Calculated properties

We ran r2SCAN on HSE06 geometries on $\mathrm{Ca_{Hf}}$–$\mathrm{F_{O}}$ in monoclinic hafnia (space group P2$_1$/c) (charge 0, spin 1/2, on the O site with 3 Hf at a mean 2.08 Å, about C1 symmetry, nucleus: Hf with 7 O at 2.04 to 2.26 Å, 4.01 Å from the atom with the most spin) (remark: this charge is never the stable one; the isotropic part lacks core polarization) and found that its isotropic component of the ¹⁷⁷Hf hyperfine tensor is 5.93 MHz and its dipolar ¹⁷⁷Hf hyperfine coupling constant T (A∥ = a$_{iso}$ + 2T) is 3.64 MHz.